When HfZr2SSe3Te2 (space group Cm) is calculated with PET-OMat-S (machine-learned potential) (remark: doubtful: it includes the strain energy of another functional's geometry), the energy of mixing from Hf3SSe3Te2 and Zr3SSe3Te2 in the Cm structure is -3.461 meV/atom.